compound  space group  system  functional  remark  result
zircon-type hafnium silicate  -  antisite Si on the Hf sublattice complexed with La incorporated on the Hf sublattice, charge -2, spin 1/2, about C1 symmetry, nucleus: Si with 3 O at 1.71 to 1.77 Å, part of the defect and with the most spin  HSE06 hybrid DFT  the isotropic part lacks core polarization  eigenvalue of A(²⁹Si) closest to zero -2425 MHz; ²⁹Si principal hyperfine coupling constant (intermediate in magnitude) -2426 MHz; largest-magnitude principal value of the ²⁹Si hyperfine tensor -2580 MHz
hydrogen abstraction from H2O2* by acac*, yielding OOH* and Hacac*, on Pt(111)  -  Hacac: acetylacetone (enol), acac: acetylacetonate  harmonic transition-state theory on optB88-vdW//rev-vdW-DF2  the same calculation in rev-vdW-DF2 missed its lab check on barriers; a lower minimum lies just before the saddle  log10(kf/s⁻¹) at 200 °C, per site at unit coverages 12.8; log10(kf/s⁻¹) at 300 °C, per site at unit coverages 12.6; log10(kf/s⁻¹) at 400 °C, per site at unit coverages 12.5
MgO (magnesium oxide)  -  B incorporated on the Mg sublattice complexed with B incorporated on the Mg sublattice, charge +2, Ci symmetry, local vibrational mode: the highest of 8, shared by the defect's B and B  RPBE at r2SCAN's lattice  its lab check passed, but had no case like this  harmonic vibrational wavenumber 1192 cm^-1
cubic InAs (indium arsenide)  F-43m, no. 216  shear plane (111), shear direction [-1-12], remaining stresses zero  DFT (PBEsol)  the same calculation in r2SCAN missed its lab check  ideal shear strength (ISS) taken as the first peak in true stress 5.87 GPa
Bi at the Σ5 (310)/[001] symmetric tilt GB in body-centred cubic Mo  -  one segregated atom for every 0.78 nm² of boundary  r2SCAN meta-GGA  only its sign was checked against measurements  change in Griffith work of interfacial separation per solute atom (Rice-Wang, negative if embrittling), solute kept at the site where cleavage finds it -3.45 eV; areal change in separation energy caused by the solute, with no solute rearrangement to other sites on the fracture surface -0.70 J m⁻²
Pd substituting for one Ru atom in the first layer of the Ru(10-10) surface  -  -  r2SCAN+rVV10 on rescaled rev-vdW-DF2 geometries  the same calculation in rev-vdW-DF2 missed its lab check on pure metals  substitutional energy of Pd at the Ru site (μ_Pd and μ_Ru from the pure solids) -0.41 eV; segregation energy relative to the equivalent site 4.6 Å below the surface (negative if this site is favored) -0.90 eV
diffusion of the Ta vacancy along the Σ13 (31-40) twin boundary in WC-type TaN  -  -  DFT (PBEsol)  not checked against measurements  migration barrier along [0001] 1.11 eV; migration barrier along [5-720] 3.93 eV; migration barrier along the easiest direction, referenced to bulk -0.77 eV; migration barrier in the easiest direction minus the bulk's, plus the segregation energy -1.68 eV
In-Ga-O in the amorphous phase (In:Ga at. ratio 1:5)  -  13 non-hydroxyl O atoms (those within 4 Å of the defect) at interstitial H (charge +1; as a hydroxyl; nearest metals Ga at 2.3 Å, Ga at 2.5 Å, Ga at 2.6 Å, Ga at 2.7 Å and Ga at 2.9 Å)  r2SCAN meta-GGA  not checked against measurements; a learned potential made the glass; without the cell's charged background, about 0.2 eV higher per unit of positive charge  mean initial-state ΔEB(O 1s) relative to the same atoms with no defect 0.21 eV
quartz (silica)  P3221, no. 154  Zr incorporated on the Si sublattice complexed with C incorporated on the Si sublattice, charge -1, spin 1/2, about C1 symmetry, nucleus: C with 3 O at 1.31 to 1.38 Å, part of the defect and with the most spin  r2SCAN on HSE06 geometries  a lower, rearranged state exists; in a test radical the isotropic part was over 25% off the all-electron value  ¹³C Fermi contact term a 476 MHz; dipolar part of the ¹³C hyperfine interaction, (A∥ − A_iso)/2 71.5 MHz
argutite (germania)  -  Rh incorporated on the Ge sublattice, charge 0, spin 1/2, about D2h symmetry, nucleus: Ge with 6 O at 1.88 to 1.91 Å, 3.44 Å from the atom with the most spin, mean of 4 alike  r2SCAN on HSE06 geometries  -  CQ(⁷³Ge) 14.4 MHz; net unpaired spin inside the atomic Voronoi polyhedron 0.000 electrons
reaction Rh(C2H4)2(Cp)* → Rh(C2H4)2* + (Cp)* on Rh(111) precovered with 5.1 H per nm²  -  A = 1.57 nm²  optB88-vdW//rev-vdW-DF2  the same calculation in rev-vdW-DF2 missed its lab check on clean surfaces' barriers; the path may rise further; only an estimate, as no saddle converged  intrinsic activation energy of the surface step, from the adsorbed reactant 0.68 eV
Ru2Al3  I4/mmm  Mo on Ru's site  r2SCAN meta-GGA  not checked against measurements  solution energy of Mo relative to bulk Mo and bulk Ru 2.06 eV
adsorbate-free monoclinic HfO2(-111)  -  one impact of a neutral 50 eV Ar atom, impact at θi = 30°, aimed 1.97 Å off O lying 1.0 Å below the top and 0.48 Å off Hf lying 1.5 Å below the top, slab held at 0 K, at the moment of strongest force on the projectile  r2SCAN+rVV10 on r2SCAN geometries  not checked against measurements; one trajectory, not a mean  potential energy U, with U = 0 for the slab at rest and the projectile infinitely far away 34.91 eV
beta-silicon nitride  -  C incorporated on the Si sublattice complexed with C incorporated on the Si sublattice, net magnetization 1 μB (q = -1), 0 μB (q = -2), metastable geometry for q = -2  DD-r2SCAN  one charge is never the lowest (negative U); such values missed their lab check  emission linewidth at 0 K for electron capture by the -1 charge state 0.50 eV; spectral width of the emission at T = 0 K (h⁺ capture, initial q = -2) 0.76 eV
AlN (aluminum nitride)  -  Zn incorporated on the Al sublattice, charge 0, spin 1/2, about C3v symmetry, nucleus: N with 3 Al at 1.90 Å and 1 Zn at 2.23 Å, with the most spin  DD-PBE0 on HSE06 geometries  -  ¹⁴N isotropic hyperfine coupling constant 17.7 MHz; ¹⁴N anisotropic hyperfine constant b (A∥ = a + 2b) 29.6 MHz; quadrupolar coupling constant CQ for nitrogen-14 5.36 MHz; net unpaired spin inside the atomic Voronoi polyhedron 0.618 electrons
Zn in place of Ga at the 180° domain wall on (21-30) in wurtzite GaN  -  an IDB* with a kink every 2½ cells, whose step moves those kinks, charge -1, one defect per 87 Å² of wall  r2SCAN on r2SCAN+rVV10 geometries  not checked against measurements  clean-wall barrier for an equal wall area 1.135 eV